DFT results

compound	space group	case	theory	result
rhombohedral Sc4Rh2CoZn	R-3m	copper replacing rhodium (Cu_Rh), 1 in every 8 substituted	DFT (r2SCAN)	mean density of states in a window of roughly ±0.4 eV centred on E$_F$ 0.514 states/eV per atom
SrLa2Cu6	-	(10-10) film, about 13 Å thick ({11-20} on the underlying hexagonal axes)	DFT (r2SCAN)	electron work function 3.2 eV